Computed values

When a (0001) slab of corundum-type In2S3 (t_film = 8.8 Å) is calculated with HSE06+D3(BJ), the ionization potential (IP) is 7.50 eV.
When In3PSb2 [Pmm2] is calculated with SevenNet-l3i5 (machine-learned potential), the polycrystalline transverse sound velocity is 1.833 km/s and the Debye temperature Θ_D from the average sound velocity is 190.7 K.